DFT results

When the reaction O-H* + HfCp(OMe)3 → O-Hf(OMe)3* + CpH (HfCp(OMe)3 = (cyclopentadienyl)trimethoxohafnium) at a full inhibitor layer of aniline (bound by aniline + OH* → C6H6N* + H2O; 4.2 per nm²), less one molecule per cell, on amorphous HfO2 with 6.7 OH per nm² (1.19 nm² cell, gas at 10 Pa) is calculated with transition-state theory on optB88-vdW//r2SCAN+rVV10 (remark: not checked against measurements; a higher saddle may lie on the way; one patch of a glass that a learned potential made; the top may be a constrained point on the way into the layer; with estimated vibrations), the log10 of the net rate per site in s⁻¹ at 150 °C, ignoring competing reactions is -4.9, the log10 of the net rate per site in s⁻¹ at 250 °C, ignoring competing reactions is -5.7 and the log10 of the net rate per site in s⁻¹ at 350 °C, ignoring competing reactions is -6.2. We ran transition-state theory on ωB97M-V//r2SCAN+rVV10 on the reaction AlHMe2 → AlC2H6* + H* (AlHMe2 = hydridodimethylaluminium) at a full inhibitor layer of (dimethylamino)trimethylsilane (bound by SiMe3(NMe2) + H* → SiC3H9* + C2H7N; 2.8 per nm²) on amorphous SiO$_{2}$ with 4.1 OH/nm² (1.45 nm² periodic slab, gas held at 10 Pa) (remark: not checked against measurements; one patch of a glass that a learned potential made; the slab has a lower form; with estimated vibrations) and found that its log10 of the net rate per site in s⁻¹ at 150 °C, ignoring competing reactions is -1.4, its log10 of the net rate per site in s⁻¹ at 250 °C, ignoring competing reactions is -1.6 and its log10 of the net rate per site in s⁻¹ at 350 °C, ignoring competing reactions is -1.7. We ran transition-state theory on r2SCAN+rVV10 on the reaction Mo(CO)6 → Mo(CO)5* + CO* at a full inhibitor layer of butylphosphonic acid (bound by BuPO3H2 → PC4H10O3* + ½ H2; 5.6 per nm²), less one molecule per cell, on bare (100) face of TiN (1.78 nm² periodic slab, gas held at 10 Pa) (remark: not checked against measurements; a surface atom is drawn up, over an unknown barrier; from a constrained structure, not a true saddle; its electronic state is in doubt; the final products' energy is unknown; with estimated vibrations) and found that its log10 of the net rate per site in s⁻¹ at 150 °C, ignoring competing reactions is -62.6, its log10 of the net rate per site in s⁻¹ at 250 °C, ignoring competing reactions is -51.0 and its log10 of the net rate per site in s⁻¹ at 350 °C, ignoring competing reactions is -43.1. When the reaction MoO2Br2 → MoO2Br* + Br* on W (110), bare (1.13 nm² periodic slab, gas held at 10 Pa) is calculated with transition-state theory on r2SCAN+rVV10 (remark: this method missed its lab check on sticking probabilities; a higher saddle may lie on the way; a lower, reacted state exists; the product can fall back, so it assumes a further step that takes 1 s; the saddle may be that of another motion), the log10 of the net rate per site in s⁻¹ at 150 °C, ignoring competing reactions is 1.0, the log10 of the net rate per site in s⁻¹ at 250 °C, ignoring competing reactions is 0.8, the log10 of the net rate per site in s⁻¹ at 350 °C, ignoring competing reactions is 0.6 and the log10 of the net rate per site in s⁻¹ at 450 °C, ignoring competing reactions is 0.5. We ran transition-state theory on optB88-vdW//r2SCAN+rVV10 on the reaction Hf(NMe2)4 → C8H23HfN4* + H* (by C-H scission; Hf(NMe2)4 = tetrakis(dimethylamido)hafnium) at a full inhibitor layer of diethyl disulfide (bound by Et2S2 → 2 C2H5S*; 2.5 per nm²) on Ru (0001), bare (1.57 nm² periodic slab, gas held at 10 Pa) (remark: not checked against measurements; assumes that the H is carried off; the inhibitors move aside, over an unknown barrier; with estimated vibrations) and found that its log10 of the net rate per site in s⁻¹ at 150 °C, ignoring competing reactions is -9.4, its log10 of the net rate per site in s⁻¹ at 250 °C, ignoring competing reactions is -8.9 and its log10 of the net rate per site in s⁻¹ at 350 °C, ignoring competing reactions is -8.5. When the reaction C6H13S* → C6H13* + S* at a full inhibitor layer of hexanethiol (bound by HexSH → C6H13S* + ½ H2; 6.1 per nm²) on bare Cu(111) (1.48 nm² cell) is calculated with transition-state theory on r2SCAN+rVV10 (remark: this method missed its lab check on layers' densities and losses; the product can fall back, so it assumes a further step that takes 1 s; the products may lie far above their lowest places; with estimated vibrations), the log10 of the net rate per site in s⁻¹ at 150 °C, ignoring competing reactions is -16.5.